(121) twin–matrix interface in NiSi (structure type MnP)
functional: r²SCAN
shortest Ni-Ni distance: 2.41 Å
shortest Ni-Si distance: 2.21 Å
shortest Si-Si distance: 2.36 Å